First-principles data

CH₃OH* → CH₃O* + H* on Ir(111) precovered with 2.9 PF₃/nm², surface cell area 1.03 nm² by harmonic transition-state theory on rev-vdW-DF2 (remark: this method missed its lab check on clean surfaces' barriers) -> log10 k_fwd (s⁻¹) at 200 °C 5.6, log10 k_fwd (s⁻¹) at 300 °C 6.7, log10 k_fwd (s⁻¹) at 400 °C 7.6, lg(k_rev/s⁻¹) at 300 °C, site-normalised, unit coverages 8.0